At the r2SCAN+rVV10 level, pyrite-type SnO2 (space group Pa-3) shows a formation energy per atom of -1.9 eV/atom. Measurements on SnO2 (tetragonal, P42/mnm) find a formation enthalpy of -580.7 kJ/mol (298 K). At the DFT (r2SCAN) level, cubic Ca3Bi2Ge3O12 (space group No. 230) shows a mass per unit volume of 5.76 g/cc, an E_hull (compound itself excluded from the hull) of 35 meV per atom and an energy of cohesion of 5.02 eV/atom. At the DFT (r2SCAN) level, Ti4SiN2 (space group Cmcm) shows a smallest principal value of the phonon-limited resistivity tensor at 300 K of 28.87 micro-ohm cm. According to r2SCAN+U, orthorhombic LiNiMnO4 (space group No. 74) has a thermal-conductivity-weighted median phonon mean free path Λ_50 at 300 K (Boltzmann transport, r2SCAN with Hubbard U) of 62.0 nm and a 4-phonon to total scattering rate ratio τ_4ph⁻¹/τ_tot⁻¹ for heat-carrying modes (phonon BTE, r2SCAN+U, 300 K) of 2.7 %. At the DFT (r2SCAN) level, Li2GeO3 (space group Cmc21) shows a shear modulus μ of 45 GPa and an E of 112 GPa. According to DFT (r2SCAN), hexagonal Hf2InN (space group No. 194) has a formation energy per atom of -1.2 eV/atom. According to G0W0 with spin-orbit coupling, tetragonal MgGa2SnAs4 (space group No. 121) has a calculated band gap E_g of 1.2 eV. According to DFT (r2SCAN), monoclinic Ba6In2O (space group No. 14) has a formation energy per atom of -0.9 eV/atom. According to DFT (r2SCAN), orthorhombic Zr3ZnO (space group No. 63) has a ρ(300 K) for 8 nm × 8 nm wire (r2SCAN, SOC-corrected where applicable) of 34.0 micro-ohm cm, a Drude momentum relaxation time of electrons at 300 K in r2SCAN, with any spin-orbit coupling correction included of 7.3 fs, a Ziman resistivity ρ_e-ph at T = 77 K (r²SCAN plus SOC correction, if any) of 8.40 micro-ohm cm, a plasma energy ħω_p calculated with r2SCAN, including any SOC shift of 3.47 eV, a (1/ρ)(dρ/dT) of the phonon-limited resistivity at 300 K in r2SCAN with any SOC correction of 0.367 % per K and a maximum-to-minimum directional resistivity ratio of 5.59. According to rev-vdW-DF2, monoclinic SbTe5 (space group No. 10) has a formation energy per atom of 0.0 eV/atom. At the Boltzmann equation in r2SCAN level, rhombohedral ZnAl4As4Se (space group No. 160) shows a coherence fraction κ_C/(κ_P + κ_C) at 300 K from r2SCAN BTE calculations of 0.43 %, a max-to-min anisotropy ratio of the phonon thermal conductivity at 300 K from r²SCAN BTE calculations of 1.87, a lattice thermal conductivity along the least conductive direction at 300 K (BTE, r2SCAN) of 14.81 W/(m·K), an average phonon linewidth-to-frequency ratio at 300 K from the Boltzmann transport equation with r2SCAN of 0.51 % and a r²SCAN-calculated mean κ_ph at 300 K of 23.4 W/(m·K). According to DFT (r2SCAN), antiperovskite Li3OBr (temperature: 300) has a lattice contribution to the c-axis thermal conductivity at 300 K from Boltzmann transport theory at the r2SCAN level of 5.10 W/(m·K).